DFT results

Calculations on the transition state for diffusion of F into the Cu(100) surface (the most weakly bound atom of an adsorbed layer of 5.1 F atoms/nm² (3 per cell), with the others left on the surface, between its most stable site on the surface and that 2.15 to 4.3 Å deep) with rev-vdW-DF2 (remark: the saddle leads to a state with another adatom moved) yield a F height above the topmost atoms of the clean surface of -1.26 Å, a nearest-neighbor F–Cu distance of 1.97 Å, a r(F···F) to the closest other F in the layer of 4.17 Å and a Bader charge of the fluorine atom of -0.75 e.
Calculations on F/Ru(10-10) (F coverage 1.4 atoms/nm², lowest-energy site) with rev-vdW-DF2 yield a F height above the topmost atoms of the clean surface of 1.71 Å, a nearest-neighbor F–Ru distance of 2.12 Å and a Bader charge of the fluorine atom of -0.62 e.